| Formula | Symmetry | Functional | Formation enthalpy [eV atom⁻¹] | experimental value |
|---|---|---|---|---|
| Pb2GeS4 | #4 | r2SCAN+rVV10 | -0.58 | - |
| LiGeClF2 | #11 | r2SCAN+rVV10 | -2.21 | - |
| Na2Pd3Ge5 | #72 | DFT-r2SCAN | -0.30 | - |
| Zn2Ga7P9 | Imm2 | DFT-r2SCAN | -0.40 | - |
| potassium tetraperoxoniobate (K3Nb(O2)4) | #121 | DFT-r2SCAN | -1.54 | - |
| SiB2O5 | #5 | r2SCAN+rVV10 | -2.70 | - |
| RbHClF | Cm | DFT-r2SCAN | -1.94 | - |
| Zn2In(BO3)Cl2 | #146 | DFT-r2SCAN | -1.72 | - |
| Sc2Zr4Ru3Pd3 | #164 | DFT-r2SCAN | -0.69 | - |
| LiZn2Ga | Fm-3m | DFT-r2SCAN | -0.14 | - |
| NdBiO4 | #15 | DFT-r2SCAN | -2.13 | - |
| HgPd2PtS4 | #14 | DFT-r2SCAN | -0.42 | - |
| InGaBr4 | #52 | r2SCAN+rVV10 | -0.90 | - |
| α-rubidium azide | #140 | r2SCAN+rVV10 | -0.24 | formation enthalpy -0.42 kJ/mol (298 K) |
| MgAuIn | #216 | DFT-r2SCAN | -0.46 | - |
| KRh2B2 | #139 | DFT-r2SCAN | -0.32 | - |
| K5Hg3 | #193 | r2SCAN+rVV10 | -0.14 | - |
| tritin octafluoride (Sn3F8) | #14 | r2SCAN+rVV10 | -2.62 | - |
| WO2Br2 | Cc | r2SCAN+rVV10 | -1.56 | WO2Br2 (phase not stated): formation enthalpy -710.4 kJ/mol (single crystal) |
| TlGa2Cl7 | #5 | DFT-r2SCAN | -1.35 | - |
| Ga6Ge2SiS3 | #122 | DFT-r2SCAN | -0.36 | - |
| defect chalcopyrite ZnGa2S4 | I-4 | DFT-HSE06 | -0.87 | - |
| MgAgP | #216 | DFT-r2SCAN | -0.41 | - |
| Cs4MgGe3Cl12 | #160 | r2SCAN+rVV10 | -1.77 | - |